First-principles data

| Formula | Symmetry | Functional | E_form [eV per atom] |
|---|---|---|---|
| Ba₆F₂NO₃ | No. 12 | r2SCAN | -2.52 |